DFT results

a-Si₃N₄ surface bearing 4.3 NH₂ groups and 4.3 NH groups per nm², reaction N-H* + MoO2Cl2 → N-MoO2Cl* + HCl at a full inhibitor layer of 2,2,6,6-tetramethyl-3,5-heptanedione (enol) (bound by Hthd + NH2* → C11H19O2* + NH3; 1.7 per nm²), less one molecule per cell,, simulation cell cross-section 1.16 nm² by r2SCAN+rVV10 (remark: one patch of a glass that a learned potential made; the reference layer relaxed to a lower form; the slab has a lower form) → partial charge of the reacting N atom at the transition state from Bader analysis -1.57 e, partial charge of the reacting H atom at the transition state from Bader analysis 0.43 e, partial charge of the reacting Mo atom at the transition state from Bader analysis 2.49 e, partial charge of the reacting Cl atom at the transition state from Bader analysis -0.60 e